Relaxed structures from a DFT study of Be on Si's site at the Si core of the basal 90° Shockley partial in SiC (P63mc)

They can include metastable forms and reference structures, such as a clean host or a free molecule. Learned potentials proposed many of the starting structures, and made any amorphous part.

The defect in the dipole's cell (BeC448Si447, charge -2), relaxed in r2SCAN:
896
Lattice="19.5527 -20.1928 -1.5565 17.7566 20.1928 1.5522 0 0 12.3107" pbc="T T T"
Si 8.975 -2.386 -0.185
C 8.89 -5.505 -0.063
Si 30.384 -2.133 -0.062
C 17.58 -17.966 -0.013
Si 19.367 -17.343 -0.009
C 19.455 -15.449 -0.01
Si 15.935 -14.799 -0.011
Si 21.242 -14.822 -0.011
C 15.969 -12.907 -0.011
C 21.283 -12.92 -0.013
Si 14.203 -12.28 -0.011
Si 19.511 -12.287 -0.012
Si 24.853 -12.302 -0.02
C 14.203 -10.404 -0.012
C 19.52 -10.395 -0.011
C 24.866 -10.394 -0.015
Si 12.428 -9.794 -0.013
Si 17.742 -9.765 -0.011
Si 23.085 -9.747 -0.012
Si 28.432 -9.747 -0.017
C 12.411 -7.918 -0.018
C 17.719 -7.873 -0.01
C 23.076 -7.841 -0.01
C 28.444 -7.827 -0.01
Si 8.883 -7.355 -0.035
Si 14.171 -7.285 -0.012
Si 19.491 -7.238 -0.009
Si 24.863 -7.179 -0.012
Si 30.236 -7.194 -0.017
C 14.129 -5.407 -0.008
C 19.433 -5.35 -0.007
C 24.829 -5.28 -0.007
C 30.27 -5.297 -0.018
Si 10.645 -4.888 -0.019
Si 5.41 -4.812 -0.021
Si 15.875 -4.749 -0.006
Si 21.203 -4.702 -0.009
Si 32.081 -4.683 -0.01
Si 26.624 -4.551 0.014
C 10.653 -3.056 -0.009
C 5.493 -2.925 -0.019
C 15.771 -2.857 0.001
C 21.081 -2.808 -0.01
C 32.201 -2.785 -0.001
Si 13.989 -2.254 0.004
Si 3.792 -2.238 0.011
Si 19.269 -2.197 -0.005
Si 24.68 -2.119 0.015
C 13.782 -0.366 0.028
C 19.05 -0.311 -0.001
C 36.016 -0.304 -0.005
C 26.523 -2.668 0.108
C 4.057 -0.344 0.071
Si 5.932 0.245 0.122
Si 11.99 0.229 0.071
Si 27.155 0.518 0.339
Si 9.406 0.206 1.202
C 8.073 -3.028 1.363
Si 25.076 0.533 1.402
C 8.966 2.097 1.413
C 20.232 -17.979 1.533
Si 22.038 -17.361 1.536
C 22.119 -15.464 1.529
C 16.805 -15.434 1.527
Si 18.581 -14.809 1.527
Si 23.919 -14.847 1.522
C 13.324 -12.886 1.529
C 18.622 -12.912 1.527
C 23.953 -12.936 1.521
Si 16.855 -12.283 1.527
Si 22.178 -12.291 1.525
C 11.548 -10.413 1.527
C 16.859 -10.399 1.527
C 22.191 -10.392 1.527
C 27.539 -10.405 1.522
Si 9.772 -9.811 1.524
Si 15.083 -9.779 1.527
Si 20.409 -9.759 1.528
Si 25.761 -9.742 1.524
C 9.764 -7.944 1.512
C 15.062 -7.895 1.526
C 20.39 -7.861 1.53
C 25.763 -7.826 1.528
Si 11.529 -7.328 1.526
Si 16.824 -7.257 1.529
Si 22.17 -7.218 1.528
Si 27.55 -7.167 1.528
C 6.258 -5.456 1.516
C 11.508 -5.465 1.529
C 16.77 -5.371 1.532
C 22.117 -5.328 1.532
C 27.558 -5.259 1.539
Si 8.03 -4.878 1.457
Si 13.242 -4.788 1.53
Si 18.527 -4.725 1.532
Si 23.898 -4.662 1.527
Si 29.384 -4.649 1.523
C 2.894 -2.87 1.542
C 13.166 -2.897 1.542
C 18.409 -2.832 1.535
C 23.76 -2.773 1.538
C 29.456 -2.759 1.521
Si 6.374 -2.357 1.526
Si 11.396 -2.311 1.526
Si 16.611 -2.217 1.542
Si 21.941 -2.174 1.535
Si 33.128 -2.178 1.528
C 21.681 -0.29 1.535
C 33.368 -0.282 1.503
Si 19.892 0.327 1.542
Si 35.16 0.333 1.525
Si 29.918 0.377 1.515
C 19.719 2.222 1.544
Si 5.181 2.8 1.544
Si 10.751 2.76 1.515
Si 16.152 2.822 1.546
Si 21.467 2.863 1.541
Si 31.851 2.885 1.542
C 5.248 4.7 1.535
C 10.686 4.661 1.531
C 16.065 4.713 1.543
C 21.392 4.752 1.547
C 31.919 4.777 1.543
Si 7.055 5.313 1.508
Si 12.468 5.319 1.539
Si 17.837 5.355 1.543
Si 28.422 5.45 1.548
C 7.077 7.233 1.526
C 12.443 7.228 1.54
C 17.796 7.251 1.543
C 23.116 7.285 1.549
C 28.424 7.319 1.543
Si 10.653 7.861 1.537
Si 16.012 7.871 1.543
Si 21.341 7.887 1.545
Si 26.649 7.91 1.549
C 10.658 9.774 1.541
C 16.007 9.765 1.544
C 21.328 9.766 1.543
C 26.643 9.775 1.539
Si 14.228 10.405 1.543
Si 19.557 10.396 1.544
Si 24.867 10.381 1.54
C 14.254 12.308 1.546
C 19.573 12.287 1.544
C 24.866 12.25 1.535
Si 16.039 12.932 1.546
Si 21.347 12.899 1.542
C 16.1 14.824 1.549
C 21.391 14.781 1.543
Si 17.892 15.45 1.549
Si 27.635 -2.1 1.552
C 11.154 -0.421 1.592
C 1.348 -0.316 1.551
C 16.388 -0.331 1.559
Si 3.152 0.304 1.568
Si 14.57 0.285 1.583
C 3.354 2.195 1.551
C 14.379 2.178 1.55
C 30.08 2.282 1.557
C 24.902 2.392 1.552
Si 26.659 2.981 1.6
C 26.66 4.846 1.576
Si 23.145 5.403 1.553
C 18.013 17.346 1.556
Si 16.261 17.993 1.553
C 28.149 -0.24 1.724
C 6.746 -0.522 1.759
C 8.278 -0.527 2.472
Si 8.809 -2.357 2.906
Si 8.883 -7.342 3.046
C 8.879 -5.481 3.02
Si 10.618 -4.833 3.05
Si 24.686 -2.12 3.04
C 30.819 -0.252 3.013
C 24.401 -0.233 3.005
Si 7.941 2.723 2.972
C 7.953 4.644 3.026
C 17.574 -17.965 3.066
Si 19.363 -17.342 3.069
C 19.452 -15.448 3.067
Si 15.946 -14.786 3.067
Si 21.239 -14.821 3.066
C 15.976 -12.899 3.067
C 21.282 -12.919 3.064
Si 14.206 -12.282 3.069
Si 19.51 -12.287 3.066
Si 24.855 -12.304 3.058
C 14.205 -10.407 3.067
C 19.519 -10.395 3.067
C 24.867 -10.395 3.063
Si 12.431 -9.799 3.065
Si 17.741 -9.767 3.067
Si 23.085 -9.749 3.066
Si 28.432 -9.749 3.063
C 12.417 -7.928 3.06
C 17.718 -7.874 3.068
C 23.076 -7.842 3.068
C 28.442 -7.826 3.072
Si 14.173 -7.286 3.064
Si 19.49 -7.239 3.069
Si 24.862 -7.187 3.066
Si 30.235 -7.198 3.074
C 14.132 -5.408 3.065
C 19.432 -5.351 3.071
C 24.832 -5.283 3.067
C 30.266 -5.288 3.083
Si 5.41 -4.818 3.065
Si 15.874 -4.747 3.071
Si 21.202 -4.704 3.07
Si 32.087 -4.695 3.072
Si 26.628 -4.605 3.067
C 5.499 -2.94 3.073
C 10.575 -2.937 3.056
C 15.768 -2.853 3.078
C 21.072 -2.814 3.073
C 32.187 -2.803 3.077
C 26.574 -2.681 3.081
Si 3.788 -2.247 3.08
Si 13.979 -2.248 3.086
Si 19.263 -2.199 3.076
Si 30.403 -2.118 3.057
C 13.697 -0.366 3.14
C 3.975 -0.349 3.11
C 19.039 -0.314 3.075
C 36.006 -0.302 3.076
Si 5.766 0.242 3.146
Si 0.504 0.321 3.094
Si 17.246 0.311 3.087
Si 22.555 0.357 3.05
Si 32.559 0.354 3.051
C 6.068 2.133 3.067
C 11.66 2.12 3.086
C 17.066 2.205 3.083
C 22.349 2.248 3.083
C 32.709 2.253 3.077
C 27.523 2.374 3.149
Si 13.452 2.784 3.09
Si 18.823 2.843 3.08
Si 24.069 2.927 3.101
Si 34.48 2.867 3.076
Si 29.272 2.988 3.091
C 13.375 4.682 3.08
C 18.737 4.731 3.082
C 24.026 4.803 3.103
C 29.297 4.846 3.083
Si 9.757 5.284 3.065
Si 15.156 5.336 3.082
Si 20.499 5.373 3.083
Si 25.781 5.44 3.108
Si 31.066 5.429 3.082
C 9.757 7.21 3.075
C 15.121 7.239 3.082
C 20.461 7.264 3.083
C 25.767 7.311 3.092
Si 7.977 7.872 3.069
Si 13.332 7.864 3.081
Si 18.682 7.878 3.082
Si 23.993 7.901 3.087
Si 29.308 7.913 3.083
C 13.332 9.767 3.083
C 18.672 9.766 3.082
C 23.983 9.77 3.081
Si 11.552 10.425 3.081
Si 16.898 10.4 3.082
Si 22.211 10.39 3.081
C 11.572 12.341 3.086
C 16.921 12.297 3.084
C 22.218 12.271 3.08
Si 18.699 12.919 3.084
Si 23.991 12.867 3.074
Si 13.366 12.954 3.084
C 13.419 14.849 3.087
C 18.757 14.808 3.087
Si 20.54 15.428 3.085
Si 15.223 15.468 3.088
C 15.345 17.365 3.094
Si 18.914 17.979 3.095
Si 11.82 0.22 3.187
Si 27.87 0.552 3.429
Si 8.34 0.215 4.294
C 8.059 -3.007 4.496
Si 29.964 0.529 4.472
C 8.795 2.083 4.503
C 20.231 -17.978 4.607
Si 22.035 -17.357 4.611
C 22.119 -15.463 4.603
C 16.803 -15.436 4.606
Si 18.581 -14.811 4.607
Si 23.918 -14.845 4.597
C 13.321 -12.893 4.607
C 18.622 -12.913 4.606
C 23.953 -12.935 4.597
Si 16.855 -12.283 4.607
Si 22.178 -12.291 4.602
C 11.549 -10.413 4.604
C 16.859 -10.399 4.607
C 22.191 -10.392 4.604
C 27.539 -10.406 4.599
Si 9.773 -9.812 4.599
Si 15.083 -9.777 4.606
Si 20.41 -9.758 4.606
Si 25.761 -9.744 4.603
C 9.765 -7.947 4.585
C 15.061 -7.892 4.605
C 20.392 -7.859 4.607
C 25.761 -7.825 4.608
Si 11.528 -7.325 4.59
Si 16.824 -7.256 4.607
Si 22.172 -7.217 4.607
Si 27.546 -7.166 4.612
C 6.259 -5.463 4.597
C 11.507 -5.46 4.583
C 16.769 -5.371 4.61
C 22.124 -5.322 4.609
C 27.535 -5.24 4.624
Si 8.021 -4.869 4.556
Si 13.248 -4.799 4.604
Si 18.526 -4.725 4.61
Si 23.908 -4.661 4.607
Si 29.339 -4.6 4.608
C 2.898 -2.865 4.621
C 13.181 -2.919 4.614
C 18.405 -2.833 4.614
C 23.805 -2.762 4.6
C 29.341 -2.631 4.604
Si 11.415 -2.364 4.627
Si 6.378 -2.298 4.609
Si 16.611 -2.217 4.618
Si 21.952 -2.173 4.604
Si 33.124 -2.177 4.608
C 1.364 -0.316 4.641
C 16.4 -0.331 4.625
C 21.687 -0.291 4.582
C 33.362 -0.283 4.607
Si 14.594 0.287 4.641
Si 19.891 0.326 4.603
Si 35.156 0.334 4.617
Si 25.118 0.383 4.602
C 3.368 2.19 4.635
C 14.395 2.18 4.623
C 19.716 2.221 4.618
C 24.953 2.287 4.634
C 30.137 2.385 4.622
Si 10.682 2.687 4.599
Si 5.201 2.785 4.628
Si 16.16 2.825 4.621
Si 21.462 2.863 4.618
Si 31.886 2.929 4.618
C 10.653 4.621 4.61
C 5.255 4.69 4.615
C 16.069 4.714 4.62
C 21.389 4.752 4.622
C 31.938 4.806 4.619
Si 7.062 5.3 4.588
Si 12.451 5.298 4.616
Si 17.839 5.356 4.621
Si 23.139 5.415 4.629
Si 28.423 5.439 4.632
C 7.08 7.225 4.604
C 12.434 7.216 4.618
C 17.798 7.252 4.621
C 23.112 7.292 4.625
C 28.424 7.312 4.624
Si 10.651 7.86 4.614
Si 16.013 7.872 4.62
Si 21.338 7.889 4.623
Si 26.65 7.909 4.628
C 10.657 9.774 4.618
C 16.007 9.765 4.621
C 21.327 9.768 4.62
C 26.643 9.773 4.617
Si 14.229 10.407 4.621
Si 19.557 10.397 4.621
Si 24.869 10.383 4.618
C 14.254 12.31 4.623
C 19.572 12.287 4.622
C 24.867 12.255 4.612
Si 16.04 12.932 4.623
Si 21.347 12.898 4.62
C 16.101 14.824 4.626
C 21.391 14.779 4.621
Si 17.893 15.452 4.627
C 18.013 17.35 4.634
Si 16.258 17.994 4.631
Si 27.374 -2.066 4.673
C 6.595 -0.402 4.688
Si 3.18 0.299 4.667
Si 26.668 2.964 4.678
C 26.66 4.831 4.651
C 11.024 -0.534 4.837
C 26.892 -0.229 4.799
C 9.482 -0.554 5.513
Si 8.975 -2.386 5.971
C 17.58 -17.965 6.142
Si 19.367 -17.343 6.147
C 19.454 -15.449 6.145
Si 15.935 -14.8 6.145
Si 21.242 -14.822 6.144
C 15.969 -12.907 6.145
C 21.283 -12.92 6.142
Si 14.203 -12.28 6.145
Si 19.511 -12.287 6.144
Si 24.853 -12.303 6.136
C 14.203 -10.404 6.144
C 19.52 -10.395 6.144
C 24.865 -10.394 6.141
Si 12.428 -9.794 6.142
Si 17.742 -9.766 6.145
Si 28.432 -9.751 6.14
Si 23.085 -9.749 6.144
C 12.411 -7.919 6.137
C 17.719 -7.873 6.146
C 23.076 -7.842 6.146
C 28.442 -7.828 6.147
Si 8.883 -7.355 6.121
Si 14.171 -7.285 6.144
Si 19.491 -7.239 6.147
Si 24.861 -7.187 6.149
Si 30.235 -7.199 6.139
C 8.89 -5.505 6.093
C 14.129 -5.407 6.147
C 19.434 -5.35 6.148
C 30.264 -5.288 6.133
Si 10.645 -4.888 6.137
Si 5.41 -4.812 6.134
Si 15.874 -4.749 6.149
Si 21.203 -4.702 6.148
Si 32.081 -4.688 6.144
C 10.653 -3.056 6.147
C 5.494 -2.926 6.137
C 21.078 -2.809 6.144
C 32.169 -2.784 6.139
Si 30.366 -2.114 6.137
C 24.23 -0.259 6.106
C 36.016 -0.303 6.149
C 30.641 -0.219 6.083
Si 22.49 0.348 6.132
Si 32.489 0.364 6.127
C 11.687 2.122 6.142
Si 7.952 2.726 6.091
C 7.957 4.647 6.125
Si 9.758 5.287 6.144
Si 7.977 7.871 6.146
C 24.829 -5.281 6.154
Si 26.624 -4.605 6.193
C 15.771 -2.857 6.157
C 26.566 -2.68 6.243
Si 13.989 -2.254 6.159
Si 3.793 -2.237 6.166
Si 19.266 -2.198 6.15
Si 24.647 -2.119 6.174
C 13.782 -0.366 6.183
C 4.058 -0.344 6.227
C 19.049 -0.312 6.153
Si 11.99 0.229 6.226
Si 0.499 0.323 6.167
Si 17.24 0.31 6.166
C 6.099 2.142 6.184
C 17.064 2.204 6.163
C 22.341 2.248 6.153
C 27.51 2.35 6.23
C 32.697 2.254 6.156
Si 13.464 2.796 6.153
Si 18.824 2.84 6.16
Si 24.065 2.93 6.157
Si 29.263 2.934 6.18
Si 34.476 2.863 6.159
C 13.38 4.689 6.156
C 18.737 4.729 6.16
C 24.024 4.804 6.16
C 29.291 4.815 6.17
Si 15.159 5.339 6.157
Si 20.499 5.372 6.161
Si 25.781 5.436 6.183
Si 31.059 5.418 6.161
C 9.758 7.212 6.152
C 15.122 7.24 6.158
C 20.461 7.263 6.161
C 25.767 7.308 6.168
Si 13.333 7.862 6.156
Si 18.682 7.878 6.16
Si 23.993 7.901 6.164
Si 29.308 7.913 6.161
C 13.333 9.765 6.158
C 18.672 9.765 6.16
C 23.983 9.77 6.158
Si 11.554 10.42 6.158
Si 16.898 10.4 6.16
Si 22.211 10.389 6.159
C 11.576 12.332 6.162
C 16.921 12.297 6.162
C 22.218 12.27 6.158
Si 18.7 12.919 6.161
Si 23.991 12.864 6.153
Si 13.368 12.951 6.163
C 13.422 14.847 6.166
C 18.758 14.809 6.164
Si 20.541 15.43 6.163
Si 15.225 15.467 6.165
C 15.34 17.364 6.169
Si 18.918 17.98 6.175
Si 5.932 0.245 6.278
Si 27.169 0.525 6.537
Si 9.406 0.206 7.357
C 8.073 -3.028 7.519
Si 8.03 -4.878 7.613
Si 25.074 0.531 7.57
C 8.966 2.096 7.568
C 20.232 -17.979 7.688
Si 22.038 -17.361 7.691
C 22.119 -15.464 7.684
C 16.805 -15.434 7.683
Si 18.581 -14.809 7.683
Si 23.919 -14.847 7.677
C 13.324 -12.887 7.684
C 18.622 -12.912 7.682
C 23.953 -12.936 7.677
Si 16.854 -12.284 7.683
Si 22.178 -12.291 7.681
C 11.548 -10.413 7.682
C 16.859 -10.399 7.683
C 22.191 -10.392 7.682
C 27.54 -10.405 7.678
Si 9.772 -9.811 7.68
Si 15.083 -9.779 7.683
Si 20.409 -9.759 7.684
Si 25.761 -9.743 7.681
C 9.764 -7.944 7.667
C 15.062 -7.895 7.681
C 20.39 -7.861 7.685
C 25.762 -7.827 7.686
Si 11.529 -7.328 7.682
Si 16.824 -7.257 7.685
Si 22.17 -7.219 7.687
Si 27.55 -7.169 7.694
C 6.258 -5.456 7.671
C 11.508 -5.465 7.685
C 16.77 -5.371 7.687
C 22.116 -5.328 7.687
C 27.558 -5.261 7.706
Si 13.242 -4.788 7.685
Si 18.527 -4.725 7.688
Si 23.897 -4.664 7.696
Si 29.385 -4.651 7.694
C 2.894 -2.87 7.696
C 13.166 -2.897 7.697
C 18.409 -2.832 7.691
C 23.761 -2.774 7.691
C 29.46 -2.761 7.697
Si 6.374 -2.357 7.682
Si 11.396 -2.311 7.682
Si 16.611 -2.217 7.698
Si 21.942 -2.175 7.689
Si 33.129 -2.178 7.68
C 11.154 -0.421 7.748
C 1.348 -0.316 7.706
C 16.388 -0.331 7.714
C 21.684 -0.291 7.686
C 33.366 -0.282 7.655
Si 3.152 0.304 7.723
Si 14.57 0.285 7.739
Si 19.893 0.327 7.696
Si 35.159 0.334 7.679
Si 29.916 0.377 7.693
C 3.354 2.195 7.706
C 14.379 2.178 7.705
C 19.719 2.222 7.697
C 30.081 2.281 7.716
C 24.905 2.389 7.709
Si 5.181 2.8 7.699
Si 10.751 2.76 7.671
Si 16.152 2.821 7.701
Si 21.467 2.863 7.697
Si 31.85 2.885 7.702
C 5.248 4.7 7.691
C 10.686 4.661 7.686
C 16.065 4.713 7.698
C 21.392 4.751 7.7
C 26.661 4.843 7.73
C 31.919 4.776 7.699
Si 7.055 5.313 7.664
Si 12.468 5.318 7.695
Si 17.837 5.355 7.698
Si 23.145 5.403 7.706
Si 28.423 5.448 7.707
C 7.077 7.233 7.682
C 12.442 7.227 7.696
C 17.796 7.251 7.699
C 23.116 7.285 7.702
C 28.424 7.318 7.699
Si 10.653 7.86 7.693
Si 16.012 7.871 7.698
Si 21.341 7.887 7.7
Si 26.65 7.91 7.705
C 10.657 9.773 7.696
C 16.007 9.764 7.699
C 21.328 9.766 7.698
C 26.643 9.774 7.694
Si 14.228 10.404 7.698
Si 19.558 10.396 7.699
Si 24.867 10.381 7.696
C 14.255 12.307 7.7
C 19.573 12.287 7.7
C 24.866 12.25 7.691
Si 16.04 12.931 7.701
Si 21.347 12.898 7.698
C 16.102 14.823 7.703
C 21.392 14.781 7.698
Si 17.893 15.45 7.704
C 18.014 17.346 7.708
Si 16.262 17.993 7.705
Si 27.642 -2.102 7.819
Si 26.663 2.979 7.766
C 6.747 -0.522 7.914
C 28.151 -0.245 7.902
C 8.278 -0.527 8.628
Si 8.809 -2.357 9.061
Si 7.94 2.723 9.127
C 17.576 -17.965 9.221
Si 19.363 -17.342 9.225
C 19.452 -15.448 9.222
Si 15.944 -14.788 9.223
Si 21.239 -14.821 9.221
C 15.975 -12.9 9.223
C 21.282 -12.919 9.22
Si 14.206 -12.282 9.224
Si 19.51 -12.287 9.222
Si 24.855 -12.304 9.214
C 14.205 -10.407 9.222
C 19.519 -10.395 9.223
C 24.867 -10.395 9.219
Si 12.431 -9.799 9.22
Si 17.741 -9.767 9.223
Si 23.086 -9.749 9.222
Si 28.432 -9.747 9.22
C 12.417 -7.928 9.215
C 17.718 -7.874 9.223
C 23.076 -7.843 9.224
C 28.444 -7.827 9.23
Si 8.883 -7.343 9.201
Si 14.173 -7.286 9.219
Si 19.49 -7.239 9.224
Si 24.862 -7.182 9.227
Si 30.236 -7.196 9.228
C 8.879 -5.481 9.176
C 14.132 -5.408 9.22
C 19.432 -5.351 9.226
C 24.83 -5.286 9.228
C 30.273 -5.3 9.233
Si 5.41 -4.818 9.22
Si 10.618 -4.833 9.205
Si 15.874 -4.747 9.227
Si 21.201 -4.703 9.227
Si 32.089 -4.692 9.226
Si 26.624 -4.561 9.246
C 5.499 -2.94 9.228
C 10.575 -2.937 9.212
C 15.768 -2.853 9.234
C 21.075 -2.813 9.228
C 32.225 -2.805 9.215
C 26.534 -2.681 9.222
Si 3.787 -2.247 9.236
Si 13.98 -2.248 9.241
Si 19.267 -2.199 9.231
Si 24.716 -2.124 9.203
C 19.04 -0.314 9.229
C 30.823 -0.259 9.174
C 36.006 -0.302 9.23
C 24.391 -0.231 9.159
Si 0.503 0.321 9.248
Si 17.247 0.31 9.242
Si 22.557 0.356 9.206
Si 32.557 0.352 9.209
C 6.068 2.133 9.223
C 11.66 2.121 9.242
C 17.066 2.205 9.238
C 22.345 2.249 9.236
C 32.71 2.252 9.233
Si 13.452 2.784 9.245
Si 18.824 2.842 9.235
Si 34.48 2.866 9.233
C 7.953 4.644 9.181
C 13.375 4.682 9.236
C 18.738 4.731 9.236
C 29.297 4.842 9.24
Si 9.757 5.284 9.22
Si 15.156 5.336 9.238
Si 20.499 5.373 9.238
Si 31.064 5.427 9.239
C 9.757 7.21 9.23
C 15.121 7.239 9.237
C 20.461 7.264 9.238
C 25.767 7.31 9.247
Si 7.977 7.871 9.225
Si 13.332 7.863 9.237
Si 18.682 7.878 9.237
Si 23.993 7.901 9.242
Si 29.308 7.912 9.239
C 13.333 9.766 9.238
C 18.672 9.766 9.237
C 23.983 9.77 9.236
Si 11.552 10.424 9.236
Si 16.898 10.4 9.238
Si 22.211 10.39 9.237
C 11.572 12.34 9.237
C 16.921 12.297 9.239
C 22.218 12.271 9.236
Si 18.699 12.919 9.239
Si 23.991 12.867 9.229
Si 13.366 12.954 9.238
C 13.42 14.848 9.237
C 18.757 14.808 9.242
Si 20.54 15.428 9.24
Si 15.224 15.468 9.24
C 15.346 17.365 9.237
Si 18.914 17.979 9.249
Si 30.43 -2.142 9.254
C 13.697 -0.366 9.296
C 3.975 -0.349 9.265
Si 5.766 0.242 9.301
Si 11.82 0.22 9.343
C 27.523 2.361 9.304
Si 24.065 2.931 9.259
Si 29.265 2.978 9.252
C 24.024 4.807 9.254
Si 25.781 5.439 9.264
Si 27.843 0.512 9.637
Si 8.34 0.215 10.449
Si 29.951 0.507 10.633
C 9.765 -7.947 10.74
Si 11.528 -7.325 10.745
C 11.507 -5.459 10.738
Si 8.021 -4.869 10.712
C 8.059 -3.007 10.652
C 29.487 -2.687 10.748
C 21.684 -0.29 10.737
C 8.795 2.083 10.658
Si 7.063 5.3 10.743
C 20.231 -17.978 10.763
Si 22.035 -17.358 10.766
C 22.119 -15.463 10.759
C 16.803 -15.436 10.762
Si 18.581 -14.811 10.762
Si 23.918 -14.845 10.752
C 13.321 -12.892 10.763
C 18.622 -12.913 10.761
C 23.953 -12.935 10.752
Si 16.855 -12.284 10.762
Si 22.178 -12.291 10.758
C 11.549 -10.413 10.759
C 16.859 -10.399 10.762
C 22.19 -10.392 10.76
C 27.539 -10.406 10.755
Si 9.773 -9.812 10.754
Si 15.083 -9.777 10.761
Si 20.41 -9.758 10.761
Si 25.763 -9.74 10.758
C 15.061 -7.892 10.76
C 20.391 -7.859 10.763
C 25.764 -7.823 10.763
Si 16.824 -7.256 10.762
Si 22.172 -7.215 10.763
Si 27.549 -7.144 10.768
C 6.258 -5.462 10.753
C 16.77 -5.371 10.765
C 22.121 -5.322 10.764
C 27.546 -5.229 10.78
Si 13.248 -4.799 10.759
Si 18.527 -4.725 10.766
Si 23.908 -4.656 10.763
Si 29.357 -4.558 10.76
C 2.896 -2.865 10.776
C 13.181 -2.919 10.769
C 18.408 -2.833 10.769
C 23.804 -2.759 10.757
Si 11.416 -2.364 10.782
Si 6.378 -2.298 10.764
Si 16.612 -2.217 10.773
Si 21.963 -2.172 10.76
Si 33.134 -2.182 10.764
Be 27.177 -2.019 10.835
C 6.595 -0.402 10.843
C 1.363 -0.316 10.796
C 16.401 -0.331 10.78
C 33.368 -0.285 10.762
Si 3.179 0.299 10.822
Si 14.595 0.287 10.796
Si 19.893 0.326 10.758
Si 35.157 0.333 10.773
Si 25.113 0.396 10.761
C 3.368 2.19 10.79
C 14.395 2.18 10.779
C 19.714 2.221 10.773
C 24.935 2.305 10.788
C 30.134 2.375 10.779
Si 10.682 2.687 10.754
Si 5.201 2.785 10.783
Si 16.16 2.824 10.777
Si 21.46 2.863 10.774
Si 31.881 2.923 10.774
Si 26.662 2.955 10.829
C 10.653 4.621 10.766
C 5.255 4.69 10.771
C 16.07 4.714 10.775
C 21.389 4.753 10.777
C 26.658 4.83 10.805
C 31.938 4.803 10.775
Si 12.451 5.299 10.772
Si 17.84 5.356 10.776
Si 23.139 5.416 10.783
Si 28.421 5.437 10.787
C 7.08 7.225 10.76
C 12.435 7.217 10.773
C 17.798 7.252 10.776
C 23.112 7.293 10.78
C 28.424 7.312 10.779
Si 10.651 7.861 10.77
Si 16.013 7.872 10.775
Si 21.338 7.89 10.778
Si 26.65 7.909 10.783
C 10.657 9.774 10.773
C 16.007 9.765 10.776
C 21.326 9.768 10.776
C 26.643 9.773 10.772
Si 14.229 10.407 10.776
Si 19.556 10.397 10.777
Si 24.868 10.382 10.773
C 14.253 12.311 10.777
C 19.572 12.287 10.778
C 24.867 12.254 10.768
Si 16.039 12.932 10.778
Si 21.346 12.898 10.776
C 16.1 14.825 10.78
C 21.391 14.779 10.777
Si 17.892 15.452 10.781
C 18.012 17.35 10.787
Si 16.257 17.993 10.783
C 11.024 -0.535 10.992
C 26.828 -0.206 10.964
C 9.482 -0.554 11.669
C 30.655 -0.227 12.236
Si 7.952 2.726 12.246
C 24.217 -0.255 12.265
Si 0.499 0.322 12.323
Si 17.241 0.31 12.322
Si 22.489 0.348 12.288
Si 32.49 0.359 12.28
C 6.099 2.142 12.339
C 11.687 2.122 12.297
C 17.064 2.204 12.319
C 22.336 2.249 12.31
C 32.699 2.252 12.311
Si 13.464 2.796 12.309
Si 18.824 2.84 12.315
Si 24.059 2.936 12.31
Si 29.258 2.934 12.33
Si 34.476 2.863 12.313
C 7.957 4.647 12.281
C 13.38 4.689 12.311
C 18.738 4.73 12.316
C 24.021 4.809 12.318
C 29.291 4.816 12.324
Si 9.758 5.287 12.3
Si 15.159 5.339 12.312
Si 20.5 5.372 12.317
Si 25.78 5.436 12.336
Si 31.058 5.417 12.315
C 9.758 7.213 12.307
C 15.123 7.24 12.313
C 20.461 7.263 12.317
C 25.767 7.309 12.323
Si 7.977 7.872 12.302
Si 13.333 7.863 12.311
Si 18.682 7.878 12.316
Si 23.993 7.9 12.319
Si 29.308 7.913 12.315
C 13.334 9.765 12.313
C 18.672 9.766 12.316
C 23.983 9.77 12.313
Si 11.554 10.421 12.314
Si 16.897 10.4 12.316
Si 22.211 10.389 12.314
C 11.577 12.331 12.317
C 16.92 12.298 12.317
C 22.218 12.27 12.313
Si 18.699 12.919 12.317
Si 23.991 12.864 12.308
Si 13.367 12.953 12.319
C 13.423 14.847 12.322
C 18.757 14.809 12.319
Si 20.54 15.43 12.318
Si 15.225 15.468 12.321
C 15.35 17.363 12.324
Si 18.916 17.98 12.33
C 27.507 2.357 12.388
